{"compound": "Ca4Bi2O", "space_group": "I4/mmm", "method": "DD-RSH-CAM with spin-orbit coupling", "calculated smallest vertical gap relative to the band gap Eg, both from DD-RSH-CAM [eV]": 0.34}
{"compound": "tetragonal Zr4MnCu", "space_group": "P4/mcc", "method": "r2SCAN meta-GGA", "shear modulus G [GPa]": 10, "modulus of elasticity [GPa]": 30}
{"compound": "cubic Laves phase SrPd2", "system": "(111) face", "method": "RPBE", "DFT-RPBE adsorption energy E_ads of O [eV]": -0.64, "DFT-RPBE adsorption energy E_ads of C [eV]": 2.36, "RPBE adsorption energy of C relative to that of O [eV]": 2.994}
{"compound": "rhombohedral Cs6OBr4", "space_group": "R-3c", "method": "r2SCAN+rVV10", "magnetic moment [μB per atom]": 0.00}
{"compound": "orthorhombic ZnAlPSe", "space_group": "Pmn2_1", "method": "r2SCAN+rVV10", "magnetic moment [μB per atom]": 0.00}
{"compound": "rocksalt magnesium sulfide", "space_group": "Fm-3m", "method": "r2SCAN meta-GGA", "density [g cm⁻³]": 2.67, "E_hull (compound itself excluded from the hull) [meV/atom]": -843, "cohesive energy per atom [eV/atom]": 4.00, "measured": "density = 2.68 g/cm³ (cubic, 298 K), cohesive energy = 185 kcal/mol (six-coordinate structure)"}
{"compound": "monoclinic Hf2Sb2H", "space_group": "C2/m", "method": "r2SCAN meta-GGA", "magnetic moment [μB per atom]": 0.00}
{"compound": "CdGa4Sb4Se", "space_group": "R3m", "method": "HSE06+D3", "calculated direct band gap [eV]": 0.95, "calculated band-gap energy (incl. SOC) [eV]": 0.72, "density [g cm⁻³]": 5.74, "E_hull (compound itself excluded from the hull) [meV/atom]": 8}